Calculated properties

Q: What does BEEF-vdW give for trigonal Ba₃MnSb₂O₆ (P3̄, No. 147)?
A: The DOS within ~0.4 eV of EF is 0.215 states/eV per atom, the near-EF spin polarization is 11.29 % and the max. atomic spin moment ms is 4.312 μ_B.

Q: What does PBEsol give for substitutional silver on the gold site (Ag_Au) in cubic Au₃Cu (Pm3̄m, No. 221) (sublattice concentration 1/24)?
A: The DOS within ~0.4 eV of EF is 0.296 states/eV per atom.

Q: What does HSE12s give for a neutral Zn vacancy in CaZnGe (P31m) (27-atom cell)?
A: The DOS within ~0.4 eV of EF is 0.247 states/eV per atom.

Task: estimate the PBEsol result for cubic Y₃AlN (Pm3̄m, No. 221).
Answer: DOS within ~0.4 eV of EF 0.381 states/eV per atom

Task: estimate the PBEsol result for substitutional bismuth on the tin site (Bi_Sn) in tetragonal Mg₇Sn (I4/mmm, No. 139) (sublattice concentration 1/9).
Answer: DOS within ~0.4 eV of EF 0.394 states/eV per atom

Q: What does r²SCAN+SOC give for tetragonal TaTiSi (P4/mbm, No. 127)?
A: The DOS within ~0.4 eV of EF is 0.576 states/eV per atom.

Q: What does PBEsol give for tetragonal Mn₂Fe₂Co (I4/mmm, No. 139)?
A: The DOS within ~0.4 eV of EF is 1.197 states/eV per atom, the near-EF spin polarization is 17.92 % and the max. atomic spin moment ms is 2.546 μ_B.

Task: estimate the BLYP result for rhombohedral CuNi₂Au₃Ag₃In₆ (R3, No. 146).
Answer: DOS within ~0.4 eV of EF 0.404 states/eV per atom

Q: What does r²SCAN give for substitutional phosphorus on the silicon site (P_Si) (site 5 of 5) in triclinic Ge₅Si₅C₂ (P1, No. 1) (sublattice concentration 1/10)?
A: The DOS within ~0.4 eV of EF is 0.208 states/eV per atom.

Q: What does PBEsol give for Mo6ScCo17 (C2)?
A: The DOS within ~0.4 eV of EF is 1.007 states/eV per atom.

Task: estimate the AM05 result for trigonal Ti₂Si (P31m, No. 157).
Answer: DOS within ~0.4 eV of EF 0.738 states/eV per atom

Q: What does SOGGA give for tetragonal Co₃ZnGa₂ (P4/mmm, No. 123)?
A: The DOS within ~0.4 eV of EF is 0.617 states/eV per atom.

Task: estimate the HSE06 result for trigonal Ti₂Co₄Al₃ (P3̄m1, No. 164).
Answer: DOS within ~0.4 eV of EF 0.290 states/eV per atom, near-EF spin polarization 42.32 % and max. atomic spin moment ms 1.615 μ_B

Task: estimate the vdW-DF3-opt2 result for a neutral germanium antisite on the rhodium site (Ge_Rh) (site 1 of 3) in tetragonal La₂Rh₄Ge₃Si (P4̄m2, No. 115) (simulation box of 40 atoms).
Answer: DOS within ~0.4 eV of EF 0.625 states/eV per atom

Task: estimate the r²SCAN+rVV10 result for P substituting for Se (site 2 of 3) in TiMoSe3Te (P3m1) (1 in 12).
Answer: DOS within ~0.4 eV of EF 0.402 states/eV per atom

Task: estimate the r²SCAN result for the neutral krypton interstitial (Krᵢ) in triclinic La₃PtSi₃ (P1̄, No. 2) (simulation box of 28 atoms).
Answer: DOS within ~0.4 eV of EF 0.548 states/eV per atom

Task: estimate the PBEsol result for orthorhombic LaRhNiSnSb (Cmme, No. 67).
Answer: DOS within ~0.4 eV of EF 0.579 states/eV per atom

Q: What does r²SCAN give for substitutional niobium on the tantalum site (Nb_Ta) (site 1 of 2) in orthorhombic Ta₃Mo₁₃ (Amm2, No. 38) (sublattice concentration 1/6)?
A: The DOS within ~0.4 eV of EF is 0.493 states/eV per atom.

Q: What does rev-vdW-DF2 give for HfZr5TiN7 (Cm)?
A: The DOS within ~0.4 eV of EF is 0.346 states/eV per atom.

Q: What does r²SCAN give for substitutional iron on the aluminum site (Fe_Al) (site 2 of 2) in trigonal V₈Al₄CN₃ (P3̄m1, No. 164) (dopant: Fe, 25%)?
A: The DOS within ~0.4 eV of EF is 0.624 states/eV per atom, the near-EF spin polarization is -1.91 %, the net magnetic moment of the simulation cell (spin only) is 1.741 μ_B and the max. atomic spin moment ms is 2.750 μ_B.

Q: What does LDA (VWN) give for KAgF3 (Pm-3m)?
A: The DOS within ~0.4 eV of EF is 0.265 states/eV per atom.

Q: What does BEEF-vdW give for a neutral iridium vacancy defect (Vac_Ir) (next to 3 Co, 8 Ir and 1 Ni) in monoclinic Ir₆CoNi (C2/m, No. 12) (simulation box of 32 atoms)?
A: The DOS within ~0.4 eV of EF is 1.234 states/eV per atom, the near-EF spin polarization is -4.31 %, the net magnetic moment of the simulation cell (spin only) is 7.263 μ_B and the max. atomic spin moment ms is 1.450 μ_B.

Task: estimate the HSEsol result for substitutional arsenic on the bismuth site (As_Bi) in hexagonal Ca₅Bi₃ (P6₃/mcm, No. 193) (sublattice concentration 1/12).
Answer: DOS within ~0.4 eV of EF 0.227 states/eV per atom

Q: What does TPSS give for monoclinic InGa₂AlP₂N₂ (P2, No. 3)?
A: The DOS within ~0.4 eV of EF is 0.083 states/eV per atom.